Calculated properties

- Sr₈GaSn₂ [No. 12]: r2SCAN states at the Fermi level per eV per atom of its element (Sr 4d) 0.37, states at the Fermi level per eV per atom of its element (Ga 4s) 0.025, states at the Fermi level per eV per atom of its element (Ga 4p) 0.24, states at the Fermi level per eV per atom of its element (Sn 5s) 0.014, states at the Fermi level per eV per atom of its element (Sn 5p) 0.098